| compound | case | method | remark | result |
|---|---|---|---|---|
| loss of one O atom from adsorbed CCHC(C)CH(C)O to the Ru(101̄1) surface, leaving CCHC(C)CHC* and O* | - | harmonic transition-state theory on optB88-vdW//rev-vdW-DF2 | the same calculation in rev-vdW-DF2 missed its lab check on barriers | log10(kf/s⁻¹) at 200 °C 11.0; log10(kf/s⁻¹) at 300 °C 11.4; log10(kf/s⁻¹) at 400 °C 11.7; log10 of the site-normalized backward rate constant in s⁻¹ at unit coverages, 300 °C -3.7 |
| loss of one H atom from adsorbed CH₃N(CH₂)CH₃ to the Al/Sc-terminated Al₃Sc(111) surface, leaving CH₃N(CH₂)CH₂* and H* | - | harmonic transition-state theory on optB88-vdW//rev-vdW-DF2 | the same calculation in rev-vdW-DF2 missed its lab check on barriers | log10(kf/s⁻¹) at 200 °C 1.0; log10(kf/s⁻¹) at 300 °C 3.1; log10(kf/s⁻¹) at 400 °C 4.6; log10 of the site-normalized backward rate constant in s⁻¹ at unit coverages, 300 °C 1.4 |
| the reaction Al(CH3CH(CH2)CH3)3F* + TaF4* → Al(CH3CH(CH2)CH3)2F* + Ta(CH3CH(CH2)CH3)F4* on Al-terminated Al3Ta(110) | - | harmonic transition-state theory on optB88-vdW//rev-vdW-DF2 | the same calculation in rev-vdW-DF2 missed its lab check on barriers; the barrier may be too low, as DFT didn't follow the whole path | log10 of the site-normalized forward rate constant in s⁻¹ at unit coverages, 200 °C -2.1; log10 of the site-normalized forward rate constant in s⁻¹ at unit coverages, 300 °C 0.4; log10 of the site-normalized forward rate constant in s⁻¹ at unit coverages, 400 °C 2.1; log10 of the site-normalized backward rate constant in s⁻¹ at unit coverages, 300 °C 1.3 |
| dissociation of adsorbed SiH₂SiH₂ into 2 adsorbed SiH₂ on the Ni/Si-terminated NiSi(111) surface | - | harmonic transition-state theory on r2SCAN+rVV10//rev-vdW-DF2 | the same calculation in rev-vdW-DF2 missed its lab check on barriers | log10(kf/s⁻¹) at 200 °C 9.5; log10(kf/s⁻¹) at 300 °C 10.1; log10(kf/s⁻¹) at 400 °C 10.4; log10 of the site-normalized backward rate constant in s⁻¹ at unit coverages, 300 °C 9.8 |
| Al(C₂H₅)Cl* → AlCl* + C₂H₅* on Al/Co-terminated CoAl(110) | - | harmonic transition-state theory on optB88-vdW//rev-vdW-DF2 | the same calculation in rev-vdW-DF2 missed its lab check on barriers | log10(kf/s⁻¹) at 200 °C 7.5; log10(kf/s⁻¹) at 300 °C 8.2; log10(kf/s⁻¹) at 400 °C 8.7; log10 of the site-normalized backward rate constant in s⁻¹ at unit coverages, 300 °C 8.0 |
| loss of one I atom from adsorbed WO₂I₂ to the W(110) surface, leaving WO₂I* and I* | - | harmonic transition-state theory on r2SCAN+rVV10//rev-vdW-DF2 | the same calculation in rev-vdW-DF2 missed its lab check on barriers | log10(kf/s⁻¹) at 200 °C 10.5; log10(kf/s⁻¹) at 300 °C 10.9; log10(kf/s⁻¹) at 400 °C 11.1; log10 of the site-normalized backward rate constant in s⁻¹ at unit coverages, 300 °C 10.0; reactive sticking coefficient at 300 °C (log10) 0.0 |
| reaction TaI* → Ta* + I* on N-terminated ε-TaN(10-11) | - | harmonic transition-state theory on rev-vdW-DF2 | this method missed its lab check on barriers | log10(kf/s⁻¹) at 200 °C 8.7; log10(kf/s⁻¹) at 300 °C 9.4; log10(kf/s⁻¹) at 400 °C 9.8; log10 of the site-normalized backward rate constant in s⁻¹ at unit coverages, 300 °C 11.5 |
| the reaction N2* → 2 N* on Ni(111) | - | harmonic transition-state theory on r2SCAN+rVV10//rev-vdW-DF2 | the same calculation in rev-vdW-DF2 missed its lab check on barriers | log10(kf/s⁻¹) at 200 °C -10.0; log10(kf/s⁻¹) at 300 °C -6.3; log10(kf/s⁻¹) at 400 °C -3.6; log10 of the site-normalized backward rate constant in s⁻¹ at unit coverages, 300 °C -3.7; reactive sticking coefficient at 300 °C (log10) -16.7 |
| reaction Ti(N(CH3)2)3(NH3)(Cp)* → Ti(N(CH3)2)2(NH3)(Cp)* + N(CH3)2* on N/Ti-terminated TiN(100) | - | harmonic transition-state theory on RPBE//rev-vdW-DF2 | only an estimate, as no saddle converged | log10(kf/s⁻¹) at 200 °C 1.4; log10(kf/s⁻¹) at 300 °C 3.6; log10(kf/s⁻¹) at 400 °C 5.1; log10 of the site-normalized backward rate constant in s⁻¹ at unit coverages, 300 °C -7.2 |
| the reaction CH2C(CH)CH2* → CH2C(C)CH2* + H* on Mo(111) | - | harmonic transition-state theory on optB88-vdW//rev-vdW-DF2 | the same calculation in rev-vdW-DF2 missed its lab check on barriers | log10(kf/s⁻¹) at 200 °C 9.4; log10(kf/s⁻¹) at 300 °C 10.0; log10(kf/s⁻¹) at 400 °C 10.5; log10 of the site-normalized backward rate constant in s⁻¹ at unit coverages, 300 °C 5.1 |
| surface step CH₃CH₂OH* + Cl* → CH₃CH₂O* + HCl* on the (111) face of iridium | - | harmonic transition-state theory on RPBE//rev-vdW-DF2 | - | log10 of the site-normalized forward rate constant in s⁻¹ at unit coverages, 200 °C 2.0; log10 of the site-normalized forward rate constant in s⁻¹ at unit coverages, 300 °C 4.3; log10 of the site-normalized forward rate constant in s⁻¹ at unit coverages, 400 °C 5.9; log10 of the site-normalized backward rate constant in s⁻¹ at unit coverages, 300 °C 13.1 |
| step Ta(CH₃)₃Cl₂* + H* → Ta(CH₃)₂Cl₂* + CH₄* on TaSi₂(101̄2) with Si termination | - | harmonic transition-state theory on r2SCAN+rVV10//rev-vdW-DF2 | the same calculation in rev-vdW-DF2 missed its lab check on barriers | log10 of the site-normalized forward rate constant in s⁻¹ at unit coverages, 200 °C 3.2; log10 of the site-normalized forward rate constant in s⁻¹ at unit coverages, 300 °C 5.0; log10 of the site-normalized forward rate constant in s⁻¹ at unit coverages, 400 °C 6.3 |
| Mo(NH₃)(OH)* → Mo(NH₃)* + OH* on the Mo/N-terminated β-Mo₂N(001) surface | - | harmonic transition-state theory on optB88-vdW//rev-vdW-DF2 | the same calculation in rev-vdW-DF2 missed its lab check on barriers | log10(kf/s⁻¹) at 200 °C 5.4; log10(kf/s⁻¹) at 300 °C 6.8; log10(kf/s⁻¹) at 400 °C 7.8; log10 of the site-normalized backward rate constant in s⁻¹ at unit coverages, 300 °C 10.0 |
| CH₃NCH* → CH₃N* + CH* on Al/Rh-terminated RhAl(110) | - | harmonic transition-state theory on optB88-vdW//rev-vdW-DF2 | the same calculation in rev-vdW-DF2 missed its lab check on barriers | log10(kf/s⁻¹) at 200 °C -1.9; log10(kf/s⁻¹) at 300 °C 0.8; log10(kf/s⁻¹) at 400 °C 2.6; log10 of the site-normalized backward rate constant in s⁻¹ at unit coverages, 300 °C 3.0 |
| the reaction CH2CHCH2* → CH2CCH2* + H* on Cu(111) | - | harmonic transition-state theory on rev-vdW-DF2 | this method missed its lab check on barriers | log10(kf/s⁻¹) at 200 °C -1.8; log10(kf/s⁻¹) at 300 °C 0.9; log10(kf/s⁻¹) at 400 °C 2.7; log10 of the site-normalized backward rate constant in s⁻¹ at unit coverages, 300 °C 8.3 |
| loss of one N atom from adsorbed HCN to the Rh(111) surface, leaving CH* and N* | - | harmonic transition-state theory on r2SCAN+rVV10//rev-vdW-DF2 | the same calculation in rev-vdW-DF2 missed its lab check on barriers; the slab's lower magnetic state isn't used | log10(kf/s⁻¹) at 200 °C 4.0; log10(kf/s⁻¹) at 300 °C 5.5; log10(kf/s⁻¹) at 400 °C 6.6; log10 of the site-normalized backward rate constant in s⁻¹ at unit coverages, 300 °C -1.8; reactive sticking coefficient at 300 °C (log10) 0.0 |
| the reaction RhF6* + H* → RhF5* + HF* on Si-terminated MnP-type RhSi(011) (axes b < a < c) | - | harmonic transition-state theory on r2SCAN+rVV10//rev-vdW-DF2 | the same calculation in rev-vdW-DF2 missed its lab check on barriers; only an estimate, as no saddle converged; further bonds break past the saddle | log10 of the site-normalized forward rate constant in s⁻¹ at unit coverages, 200 °C 2.0; log10 of the site-normalized forward rate constant in s⁻¹ at unit coverages, 300 °C 4.0; log10 of the site-normalized forward rate constant in s⁻¹ at unit coverages, 400 °C 5.4; log10 of the site-normalized backward rate constant in s⁻¹ at unit coverages, 300 °C -7.9 |
| the reaction CCCC* → CCC* + C* on Al-terminated γ-TiAl(110) | - | harmonic transition-state theory on optB88-vdW//rev-vdW-DF2 | the same calculation in rev-vdW-DF2 missed its lab check on barriers; the surface itself rearranges | log10(kf/s⁻¹) at 200 °C 4.1; log10(kf/s⁻¹) at 300 °C 5.7; log10(kf/s⁻¹) at 400 °C 6.9; log10 of the site-normalized backward rate constant in s⁻¹ at unit coverages, 300 °C -0.4 |
| the reaction Ru(PF3)3* → Ru(PF3)2* + PF3* on Ru/Si-terminated CsCl-type RuSi(110) | - | harmonic transition-state theory on RPBE//rev-vdW-DF2 | - | log10(kf/s⁻¹) at 200 °C 1.5; log10(kf/s⁻¹) at 300 °C 3.4; log10(kf/s⁻¹) at 400 °C 4.8; log10 of the site-normalized backward rate constant in s⁻¹ at unit coverages, 300 °C 3.6 |
| reaction Co(iPr-amd)2* → Co(iPr-amd)* + iPr-amd* on Co/Si-terminated CoSi(100) | iPr-amd: N,N'-diisopropylacetamidinate | harmonic transition-state theory on r2SCAN+rVV10//rev-vdW-DF2 | the same calculation in rev-vdW-DF2 missed its lab check on barriers; the energy of spin polarization is rev-vdW-DF2's; close to its periodic image, so may depend on the cell's size; may be off by tenths of an eV, from the treatment of spin; may be bound too weakly, as this method favours another spin; the barrier may be far too high, as the path may not begin at the reactant's lowest pose; only an estimate, as no saddle converged; the slab's lower magnetic state isn't used | log10(kf/s⁻¹) at 200 °C -3.3; log10(kf/s⁻¹) at 300 °C -0.5; log10(kf/s⁻¹) at 400 °C 1.5 |
| the reaction SiBrCl2* → SiBrCl* + Cl* on Si-terminated C49-TiSi2(021) (axes a < c < b) | - | harmonic transition-state theory on r2SCAN+rVV10//rev-vdW-DF2 | the same calculation in rev-vdW-DF2 missed its lab check on barriers; the saddle has no imaginary mode on a rigid slab; the barrier may be too low, as DFT didn't follow the whole path | log10(kf/s⁻¹) at 200 °C 6.3; log10(kf/s⁻¹) at 300 °C 7.3; log10(kf/s⁻¹) at 400 °C 8.1; log10 of the site-normalized backward rate constant in s⁻¹ at unit coverages, 300 °C 1.4 |
| the reaction CH3NH2* → CH2NH2* + H* on Si-terminated NbSi2(10-12) | - | harmonic transition-state theory on RPBE//rev-vdW-DF2 | the surface itself rearranges | log10(kf/s⁻¹) at 200 °C -2.9; log10(kf/s⁻¹) at 300 °C -0.2; log10(kf/s⁻¹) at 400 °C 1.6 |
| surface step Al(Me-amd)(CH₃)₂* → Al(CH₃)₂* + Me-amd* on the Al/Ir-terminated IrAl(110) surface | Me-amd: N,N'-dimethylacetamidinate | harmonic transition-state theory on rev-vdW-DF2 | this method missed its lab check on barriers | log10(kf/s⁻¹) at 200 °C 12.2; log10(kf/s⁻¹) at 300 °C 12.5; log10(kf/s⁻¹) at 400 °C 12.7; log10 of the site-normalized backward rate constant in s⁻¹ at unit coverages, 300 °C 11.1; reactive sticking coefficient at 300 °C (log10) 0.0 |
| SiI₃CH₃* dissociation to CH₃* + SiI₃* on Si-terminated WSi₂(112) (tetragonal phase) | - | harmonic transition-state theory on RPBE//rev-vdW-DF2 | only an estimate, as no saddle converged; the reactant is unbound in this method, so this means little | log10(kf/s⁻¹) at 200 °C -1.2; log10(kf/s⁻¹) at 300 °C 1.4; log10(kf/s⁻¹) at 400 °C 3.3 |
| elementary step CH₃C(CH₂)NCCH₂* + * → CH₃C(CH₂)N* + CH₂C* on Si-terminated NiSi₂(111) | - | harmonic transition-state theory on RPBE//rev-vdW-DF2 | - | log10(kf/s⁻¹) at 200 °C 0.7; log10(kf/s⁻¹) at 300 °C 2.8; log10(kf/s⁻¹) at 400 °C 4.3; log10 of the site-normalized backward rate constant in s⁻¹ at unit coverages, 300 °C 5.3; reactive sticking coefficient at 300 °C (log10) -7.1 |
| the reaction Al(CH3CH(CH2)CH3)F* → Al(CH3CH(CH2)CH3)* + F* on Al/Ni-terminated NiAl(110) | - | harmonic transition-state theory on optB88-vdW//rev-vdW-DF2 | the same calculation in rev-vdW-DF2 missed its lab check on barriers | log10(kf/s⁻¹) at 200 °C 5.5; log10(kf/s⁻¹) at 300 °C 7.0; log10(kf/s⁻¹) at 400 °C 8.0; log10 of the site-normalized backward rate constant in s⁻¹ at unit coverages, 300 °C 13.1 |
| Al(C₂H₅)₃ + RuCl₂(CO)₃ → Al(C₂H₅)₃Cl + RuCl(CO)₃ reaction with all species adsorbed on Al-terminated RuAl(100) | - | harmonic transition-state theory on optB88-vdW//rev-vdW-DF2 | the same calculation in rev-vdW-DF2 missed its lab check on barriers; only an estimate, as no saddle converged | log10 of the site-normalized forward rate constant in s⁻¹ at unit coverages, 200 °C 9.8; log10 of the site-normalized forward rate constant in s⁻¹ at unit coverages, 300 °C 10.2; log10 of the site-normalized forward rate constant in s⁻¹ at unit coverages, 400 °C 10.5 |
| reaction Cu(acac)2* → Cu(CH3C(O)CHC(CH2)O)(acac)* + H* on Al-terminated θ-CuAl2(001) | acac: acetylacetonate | harmonic transition-state theory on RPBE//rev-vdW-DF2 | a bond is so stretched that an adsorbate may be little more than its pieces; it probably has a faster way to split | log10(kf/s⁻¹) at 200 °C 6.6; log10(kf/s⁻¹) at 300 °C 7.7; log10(kf/s⁻¹) at 400 °C 8.6 |
| elementary step PtO(acac)* → O* + Pt(acac)* over Pt(111) | acac: acetylacetonate | harmonic transition-state theory on rev-vdW-DF2 | this method missed its lab check on barriers | log10(kf/s⁻¹) at 200 °C 6.9; log10(kf/s⁻¹) at 300 °C 8.1; log10(kf/s⁻¹) at 400 °C 9.0; log10 of the site-normalized backward rate constant in s⁻¹ at unit coverages, 300 °C 6.8 |
| CH₂NH* → CHNH* + H* on the Si-terminated tetragonal MoSi₂(112) surface | - | harmonic transition-state theory on optB88-vdW//rev-vdW-DF2 | the same calculation in rev-vdW-DF2 missed its lab check on barriers | log10(kf/s⁻¹) at 200 °C 2.0; log10(kf/s⁻¹) at 300 °C 3.9; log10(kf/s⁻¹) at 400 °C 5.3; log10 of the site-normalized backward rate constant in s⁻¹ at unit coverages, 300 °C 5.9; reactive sticking coefficient at 300 °C (log10) 0.0 |
| the reaction iPr-amd* → CH3CH(CH3)NCCH3* + CH3CH(CH3)N* on Si-terminated CoSi2(111) | iPr-amd: N,N'-diisopropylacetamidinate | harmonic transition-state theory on rev-vdW-DF2 | this method missed its lab check on barriers | log10(kf/s⁻¹) at 200 °C 4.2; log10(kf/s⁻¹) at 300 °C 5.8; log10(kf/s⁻¹) at 400 °C 6.9; log10 of the site-normalized backward rate constant in s⁻¹ at unit coverages, 300 °C 3.4 |